First-principles data

| formula | system | functional | d(Sb–Si) at the TS (bond formed) [angstrom] | d(H–Si) at the TS (bond formed) [angstrom] | d(Sb–H) at the TS (bond cleaved) [angstrom] | lower bound on the imaginary mode frequency at the first-order saddle point [cm-1] |
|---|---|---|---|---|---|---|
| otherwise H-terminated Si(001)-(2×1) | reaction SbH3(g) → SbH2* + H* (dissociative adsorption) at the two atoms of one dimer (bare Si and bare Si), slab model with a 2.36 nm² lateral cell | r²SCAN+rVV10 | 2.78 | 2.34 | 2.08 | 444 |